[HISS] a Si vacancy near the interface of SiO2 on Si(001) under 1.5% biaxial tension, 7.6 Å into the Si from interface 1, at a site bonded to 4 Si, Fermi level at the VBM of Si, against Si (remark: one site in one model; the defect moves or rebonds away from this site; not checked against measurements): formation energy (charge -2) = 6.64 eV
[transition-state theory on r2SCAN+rVV10] clean β2(2×4)-reconstructed GaAs(001), reaction Ga(CH3)3(g) → Ga(CH3)2* + CH3* (dissociative adsorption) at the two atoms of one dimer (bare As and bare As), upper dimer, 2.55 nm² supercell (remark: this method missed its lab check on barriers; a barrierless path may exist): log10 of the rate of crossing the barrier in s⁻¹ (from the gas at 1 Torr, per free site, 400 °C) = -4.8, log10 of the rate of crossing the barrier in s⁻¹ (from the gas at 1 Torr, per free site, 550 °C) = -3.7, log10 of the rate of crossing the barrier in s⁻¹ (from the gas at 1 Torr, per free site, 700 °C) = -2.9, log10 of the rate constant of crossing the barrier in s⁻¹ (from the adsorbed state, 400 °C) = 3.0, log10 of the rate constant of crossing the barrier in s⁻¹ (from the adsorbed state, 550 °C) = 4.8, log10 of the rate constant of crossing the barrier in s⁻¹ (from the adsorbed state, 700 °C) = 6.0
[r2SCAN on r2SCAN+rVV10 geometries] amorphous Si3N4 with 4.3 NH2 and 4.3 NH per nm², reacted hexafluoroacetylacetone (enol) (split into C5HF6O2 (with no bond to the surface) and H (on N)), coverage 0.86 per nm² (remark: one small patch, and a learned potential made the glass; the surface is metastable, as it has a lower form; other products may be lower): shift of the vacuum level by the adsorbate (relative to the adsorbate-free surface) = 1.19 eV
[non-spin-polarized r2SCAN+rVV10//rev-vdW-DF2] splitting of AlH(CH3)F* into Al(CH3)F* and H* on the Al3Ti(110) facet (remark: the same calculation in rev-vdW-DF2 missed its lab check; these minima needn't be the lowest): forward barrier from the local minimum just before the transition state = 0.387 eV, reverse barrier from the local minimum just after the transition state = 0.119 eV
[rev-vdW-DF2] gaseous Si4O4Cl8 (SMILES Cl[Si]1(Cl)O[Si](Cl)(Cl)O[Si](Cl)(Cl)O[Si](Cl)(Cl)O1), from the crystal with space group P-1, 1 formula unit per primitive cell: dipole moment = 0.06 D, lowest harmonic wavenumber = 1 cm-1, mean Si-Cl bond length = 2.027 Å, mean Si-O bond length = 1.628 Å
[DFT (r2SCAN)] selenium-substituted ZnO in the wurtzite structure at an anion-site concentration of 8.33%, fully relaxed Zn48O44Se4 supercell (remark: not checked against measurements): static permittivity perpendicular to c (at fixed strain) = 9.42, static permittivity along c (at fixed strain) = 10.63
[LAK on r2SCAN geometries] amorphous In-Ga-Zn-O (In:Ga:Zn = 2:1:3), O atom (of a hydroxyl; neighbours Ga at 1.90 Å (which has 4 O), In at 2.61 Å (6 O); H at 0.984 Å; 0.98 Å from the defect) at interstitial H (charge +1; as a hydroxyl; nearest metals Ga at 2.4 Å, In at 2.6 Å, In at 2.7 Å, In at 2.8 Å and In at 3.1 Å) (remark: such values missed their lab check; a learned potential made the glass; the sign means little, as η is near 1): quadrupole coupling C_Q of ¹⁷O = -5.77 MHz, field-gradient asymmetry η = 0.96
[DFT (LDA)] polar orthorhombic (Pca21) Hf0.5Zr0.5O2 with Ga on 12.5% of the cation sites and Ta on 12.5% of the cation sites, stress-free, one quasi-random Hf12Zr12Ga4Ta4O64 cell, single domain, axis 1 the long one and 3 along the polarization as counted from fluorite (remark: not checked against measurements; uncertain, as one strain is very soft; functionals disagree widely): piezoelectric constant d33 = -2.6 pm/V